Simulation summary

We ran MS0 on a neutral Nb-on-Ti antisite (NbTi) (site 3 of 3) in Zr2Ti3NbN6 in P3m1 (48-atom host supercell, chemical potentials taken from the elemental phases) (remark: doubtful: it includes the strain energy of another functional's geometry) and found that its energy of formation is 1.38 eV.

We ran PBEsol+DMFT on the (111) surface of Rb2MnI6 in Fm-3m (12.8 Å film) and found that its largest persistent d-electron local moment in the paramagnet is 3.749 μB and its largest instantaneous d-shell magnetic moment is 3.917 μB.

When the (11-20) surface of LaAuGe in P-6m2 (11.0 Å film) is calculated with r2SCAN, the electron work function is 3.74 eV.

We ran GFN1-xTB (tight binding) on C incorporated on the O sublattice (CO) in corundum-type Ti2O3 in R-3c (1 in every 24 substituted) and found that its mean density of states in a window of roughly ±0.4 eV centred on EF is 1.535 states/eV per atom.

When ordered IrIn0.2Ga0.8 in P4/mmm is calculated with r2SCAN, the mean density of states in a window of roughly ±0.2 eV centred on EF is 0.250 states/eV per atom.

When TaMnRuGa in F-43m is calculated with PET-OMat-S (machine-learned potential), the compression modulus is 217 GPa.

When Al incorporated on the Pd sublattice (AlPd) (4-fold site) in hexagonal Pd2Ge (16.7% Al-doped) is calculated with MS-PBEl, the mean density of states in a window of roughly ±0.4 eV centred on EF is 0.416 states/eV per atom.

We ran PET-OMat-S (machine-learned potential) on Zr6CuGaGe in P-6 and found that its polycrystalline transverse sound velocity is 2.518 km s⁻¹ and its θD from the mean sound velocity is 308.2 K.